When Ca₃GeS₄ in R3m, #160 is calculated with an optimally tuned hybrid with spin-orbit coupling, the calculated band gap is 1.99 eV.